Simulation summary

According to PBEsol, Zn diffusion along the Σ13 (31-40)[0001] symmetric tilt grain boundary in hcp Ru (remark: the same calculation in r2SCAN missed its lab check) has a diffusion barrier of the Zn_RuV_Ru pair along [0001] of 1.78 eV, a diffusion barrier of the Zn_RuV_Ru pair along [5-720] of 1.73 eV, an Em of the Zn interstitial/interstitialcy along [0001] of 1.60 eV and an Em of the Zn interstitial/interstitialcy along [5-720] of 2.14 eV.